{"compound": "the CsCl-type RuAl(110) / 12.7 N atoms per nm² / CsCl-type RuAl(110) junction", "system": "listed from the bottom up, close-packed rows parallel", "method": "RPBE", "remark": "the same calculation in r2SCAN missed its lab check; an idealized interface; a lower structure may exist", "work of separation at the weakest cut [J m-2]": 2.25}